[AM05] LaScAl2O6 [R32]: electron band mass = 2.12 mₑ